formula & symmetry & case & functional & remark & surface energy γ [J m-2] \\
\hline
wurtzite CdS & P63mc & (11-20) surface, 6.2 Å film & MACE-MPA-0 (machine-learned potential) & - & 0.34 \\
MnAu4 & I4/m & (110) surface, 4.5 Å film & PET-OMat-S (machine-learned potential) & - & 0.95 \\
ordered Mg$_{0.25}$Zn$_{0.75}$S$_{0.5}$Se$_{0.5}$ & P3m1, #156 & (11-20) face, 3.9 Å thick layer & MACE-MPA-0 (machine-learned potential) & - & 0.25 \\
CoAg & P-6m2, #187 & (11-20) face, 8.1 Å thick layer & PBE & - & 0.89 \\
LuF$_{3}$ & P-3m1, #164 & (10-10) face, 13.4 Å thick layer & PBE & doubtful: it includes the strain energy of another functional's geometry & 0.20 \\
AuIn$_{2}$ & Fm-3m, #225 & (110) face, 4.6 Å thick layer & PET-OMat-S (machine-learned potential) & - & 0.50 \\
Mo$_{2}$C & Pbcn, #60 & (001) face, 5.2 Å thick layer & revPBE & doubtful: it includes the strain energy of another functional's geometry & 2.76 \\
ordered Ga$_{0.2}$Al$_{0.8}$P & I-4, #82 & (100) face, 4.3 Å thick layer & PET-OMat-S (machine-learned potential) & - & 1.11 \\
Cu3Al & Pmmn & (001) surface, 9.1 Å film & EAM (force field) & - & 1.35 \\
LiBiI$_{4}$ & Imma, #74 & (110) face, 12.5 Å thick layer & PBE & - & 0.09 \\
B$_{3}$N$_{2}$P & Imm2, #44 & (100) face, 8.3 Å thick layer & rSCAN & doubtful: it includes the strain energy of another functional's geometry & 0.94 \\
AuAgZn2 & Fm-3m & (110) surface, 4.4 Å film & r2SCAN+rVV10 & doubtful: it includes the strain energy of another functional's geometry & 1.10 \\
NiFe & P-6m2, #187 & (11-20) face, 6.2 Å thick layer & PBEsol & - & 2.62 \\
CoNiSi$_{2}$ & P4/mmm, #123 & (110) face, 11.8 Å thick layer & PBE & doubtful: it includes the strain energy of another functional's geometry & 0.68 \\
rutile SnO$_{2}$ & - & (001) face, 6.4 Å thick layer & revTPSS & doubtful: it includes the strain energy of another functional's geometry & 1.87 \\
monoclinic HfO2 & P21/c & (010) surface, 10.3 Å film & PBE & doubtful: it includes the strain energy of another functional's geometry & 2.68 \\
RuIr & P4/mmm & (110) surface, 11.4 Å film & LDA & doubtful: it includes the strain energy of another functional's geometry & 3.70 \\
BaSi & Cmcm, #63 & (100) face, 10.1 Å thick layer & PBE+D3 & doubtful: it includes the strain energy of another functional's geometry & 0.87 \\
Sc4InN5 & Immm & (010) surface, 4.5 Å film & r2SCAN & - & 1.21 \\
ordered Sn$_{0.5}$Ge$_{0.5}$S$_{0.5}$Te$_{0.5}$ & R3m, #160 & (11-20) face, 6.2 Å thick layer & CHGNet 0.3.0 (machine-learned potential) & - & 0.08 \\
ordered ZnS$_{0.5}$Se$_{0.5}$ & P3m1, #156 & (11-20) face, 5.9 Å thick layer & r2SCAN & doubtful: it includes the strain energy of another functional's geometry & 0.44 \\
chalcopyrite CdGeAs$_{2}$ & I-42d, #122 & (110) face, 4.2 Å thick layer & PW91 & doubtful: it includes the strain energy of another functional's geometry & 0.42 \\
Ni$_{2}$H & R-3m, #166 & (11-20) face, 3.8 Å thick layer & PBE & - & 1.94 \\
rutile-type RhO$_{2}$ & - & (001) face, 9.3 Å thick layer & SevenNet-l3i5 (machine-learned potential) & - & 1.58 \\
BaSnO$_{2}$ & P2$_{1}$/c, #14 & (010) face, 16.4 Å thick layer & PBEsol & - & 0.28 \\
Al5P4As & R3m & (11-20) surface, 7.8 Å film & PBE & - & 0.83 \\
MoC & P6$_{3}$/mmc, #194 & (10-10) face, 5.0 Å thick layer & PET-OMat-S (machine-learned potential) & - & 2.14 \\
Ca$_{2}$SrPBi & P4/mmm, #123 & (110) face, 6.1 Å thick layer & PBE & - & 0.38 \\
Hf5C2N3 & R-3m & (100) surface, 8.4 Å film & PET-OMAD-S (machine-learned potential) & - & 3.70 \\
CoNiCu2Al6 & P3m1 & (11-20) surface, 4.0 Å film & r2SCAN & doubtful: it includes the strain energy of another functional's geometry & 1.69 \\
Co$_{2}$PdNi & R-3m, #166 & (11-20) face, 6.4 Å thick layer & MACE-MPA-0 (machine-learned potential) & - & 1.98 \\
ordered Zr$_{0.5}$Ti$_{0.5}$Si$_{2}$ & P2$_{1}$/m, #11 & (010) face, 5.4 Å thick layer & PBE & - & 1.65 \\